DFT results

monoclinic hafnium oxide in P2₁/c, F_O / HSE / defect magnetic moment μ in the q = +1 state: 0 μ_B / defect magnetic moment μ in the q = 0 state: 1 μ_B / defect magnetic moment μ in the q = -1 state: 0 μ_B